With SevenNet-l3i5+D3(BJ) (machine-learned potential), we obtain for In substituting for Hf (In_Hf) (next to 2 S, 2 Se and 2 Te) in Hf2S2SeTe (Pm, No. 6) (1 in every 8 substituted) an energy of substitution of 2.88 eV. With PET-OMat-S (machine-learned potential), we obtain for Se substituting for Br (Se_Br) (4-fold site) in CsLi2Br3 (P-4m2, No. 115) (1 in every 24 substituted) an energy of substitution of 2.57 eV. Calculations on Zn substituting for Cd (Zn_Cd) in Cu2CdSiS2Se2 (C2, No. 5) (1 in every 4 substituted) with r²SCAN yield an energy of substitution of -0.05 eV. With r²SCAN, we obtain for Pt substituting for Pd (Pt_Pd) in TaPd2 (Immm, No. 71) (1 in every 18 substituted) an energy of substitution of -0.62 eV.